First-principles data

compound  symmetry  functional  bulk modulus [GPa]
orthorhombic Hg₃SSeTe  Imm2  PET-OMAD-S (machine-learned potential)  48